First-principles data

quartz (silica) (P3221), Cu-C pair (Cu_i–C_Si), charge +2, spin 1/2, about C1 symmetry, nucleus: O with 2 Si at 1.67 to 1.68 Å and 1 Cu at 1.94 Å, 1.94 Å from the atom with the most spin
functional: DD-PBE0 on HSE06 geometries
¹⁷O A_iso: -18.2 MHz
¹⁷O anisotropic hfi parameter (A∥ − a)/2: -4.28 MHz
nuclear quadrupole coupling constant of ¹⁷O: 5.08 MHz
integrated spin magnetization in the atom's Voronoi volume: 0.017 electrons

monoclinic HfO2 (P21/c), N on O's site next to interstitial H, charge -1, spin 1/2, on the O site with 3 Hf at a mean 2.08 Å, about C1 symmetry, nucleus: O with 4 Hf at 2.11 to 2.26 Å, 2.2 Å from the atom with the most spin
functional: HSE06
remark: this charge is never the stable one
¹⁷O A_iso: -1.04 MHz
¹⁷O anisotropic hfi parameter (A∥ − a)/2: -5.90 MHz
nuclear quadrupole coupling constant of ¹⁷O: -0.39 MHz
EFG asymmetry (Vxx − Vyy)/Vzz: 0.35
integrated spin magnetization in the atom's Voronoi volume: 0.080 electrons
integrated p spin density inside the atomic PAW sphere: 0.015 electrons